First-principles data

We ran HSE06 hybrid DFT on a neutral niobium self-interstitial (Nb_i) in YNb2Ru3 (No. 123) (vs. pure elements, 24 atoms/cell) (remark: doubtful: it includes the strain energy of another functional's geometry) and found that its defect formation energy is 5.41 eV.